Crystal & Space group & Theory & d ln μ/d ln V of the magnetic moment μ & Bulk modulus [GPa] \\
\hline
NiAu3 & P4/mmm & r²SCAN & 3.70 & 161 \\